First-principles data

NiPdSi4 (R-3m, rhombohedral) by OFR2 => near-Fermi-level density of states (DOS, window half-width ≈ 0.2 eV) 0.329 states/eV per atom
ScPd2Si2 (I4/mmm) by HSE06 => near-Fermi-level density of states (DOS, window half-width ≈ 0.2 eV) 0.426 states/eV per atom
ZnCuMgSr (R3m, rhombohedral) by HSE06 => near-Fermi-level density of states (DOS, window half-width ≈ 0.2 eV) 0.495 states/eV per atom, Fermi-surface average of vF 6.733 10⁵ m/s
Hf6N2O (P-31m, trigonal), at 5 GPa by r²SCAN => near-Fermi-level density of states (DOS, window half-width ≈ 0.2 eV) 0.625 states/eV per atom
MoHfSi2C4 (P3m1, trigonal) by HSE03 (remark: doubtful: the average over energy may be far from the value at the Fermi level itself, and can even change the other way) => near-Fermi-level density of states (DOS, window half-width ≈ 0.2 eV) 0.289 states/eV per atom
SrLaIr4Ge4 (Cmmm) by r²SCAN+SOC => near-Fermi-level density of states (DOS, window half-width ≈ 0.2 eV) 0.338 states/eV per atom
W5Nb2 (R-3m, rhombohedral) by WC => near-Fermi-level density of states (DOS, window half-width ≈ 0.2 eV) 0.419 states/eV per atom
GaCu2Zr (Fm-3m, cubic) by HISS+SOC => near-Fermi-level density of states (DOS, window half-width ≈ 0.2 eV) 0.222 states/eV per atom, Fermi-surface average of vF 9.899 10⁵ m/s
Sc4SiSe3 (I4/mmm, tetragonal), -1% uniaxial strain along [100] by PBEsol => near-Fermi-level density of states (DOS, window half-width ≈ 0.2 eV) 0.400 states/eV per atom, elastic strain energy 1.310 meV atom⁻¹, uniaxial stress (+ tensile, − compressive) -2.228 GPa
FeV2S6 (C2/m) by r²SCAN+D3(BJ) => near-Fermi-level density of states (DOS, window half-width ≈ 0.2 eV) 0.309 states/eV per atom
tin sesquiselenide (R-3m, rhombohedral) by rVV10 => near-Fermi-level density of states (DOS, window half-width ≈ 0.2 eV) 0.465 states/eV per atom, modulus of rigidity (Hill average) 8.25 GPa, Young's modulus (Voigt–Reuss–Hill average) 23.22 GPa, elastic stiffness coefficient c11 69.53 GPa, elastic stiffness coefficient c12 34.95 GPa, elastic stiffness coefficient c13 32.05 GPa
Al2Pt2Ir (P-3m1, trigonal) by r²SCAN => near-Fermi-level density of states (DOS, window half-width ≈ 0.2 eV) 0.231 states/eV per atom
Cu3SbS4 (P-43m, cubic), +2.4% uniaxial strain along [111] by optB88-vdW => near-Fermi-level density of states (DOS, window half-width ≈ 0.2 eV) 0.425 states/eV per atom, elastic strain energy 2.543 meV atom⁻¹, uniaxial stress (+ tensile, − compressive) 1.663 GPa
GaMgY (P6_3mc, hexagonal), at 4 GPa by MS1 => near-Fermi-level density of states (DOS, window half-width ≈ 0.2 eV) 0.473 states/eV per atom
Cu2RuW (Amm2, orthorhombic) by LDA => near-Fermi-level density of states (DOS, window half-width ≈ 0.2 eV) 0.666 states/eV per atom
SnZnAgRu (F-43m, cubic), on the lattice of RuRhZnSn by PBEsol => near-Fermi-level density of states (DOS, window half-width ≈ 0.2 eV) 0.515 states/eV per atom, Fermi-surface average of vF 6.182 10⁵ m/s
AlNi2Ti (Fm-3m, cubic) by PBEsol => near-Fermi-level density of states (DOS, window half-width ≈ 0.2 eV) 0.855 states/eV per atom, Fermi-surface average of vF 2.895 10⁵ m/s
LaZr5Al4 (P4/mmm) by HSE06 => near-Fermi-level density of states (DOS, window half-width ≈ 0.2 eV) 0.621 states/eV per atom
SrRhSn (P4/nmm), +3% uniaxial strain along [110], other dimensions held by PBEsol => near-Fermi-level density of states (DOS, window half-width ≈ 0.2 eV) 0.845 states/eV per atom, elastic strain energy 5.885 meV atom⁻¹, uniaxial stress (+ tensile, − compressive) 1.980 GPa
niobium ditelluride (R3m, rhombohedral) by LDA => near-Fermi-level density of states (DOS, window half-width ≈ 0.2 eV) 0.978 states/eV per atom, Fermi-surface average of vF 2.464 10⁵ m/s
CoW (Pmma, orthorhombic), -0.75% biaxial strain in the (001) plane by TASK => near-Fermi-level density of states (DOS, window half-width ≈ 0.2 eV) 0.799 states/eV per atom, Fermi-surface average of vF 4.133 10⁵ m/s
CuIrBa2 (R3m, rhombohedral), +1.5% biaxial strain in the (0001) plane by HSE06 => near-Fermi-level density of states (DOS, window half-width ≈ 0.2 eV) 0.342 states/eV per atom, Fermi-surface average of vF 3.130 10⁵ m/s, elastic strain energy 4.482 meV atom⁻¹, average in-plane normal stress (+ tensile, − compressive) 1.301 GPa
NiRh2Mo3 (P-6m2, hexagonal) by LDA => near-Fermi-level density of states (DOS, window half-width ≈ 0.2 eV) 0.912 states/eV per atom
Sc2RuNi (P4/mmm) by HSE06 => near-Fermi-level density of states (DOS, window half-width ≈ 0.2 eV) 0.263 states/eV per atom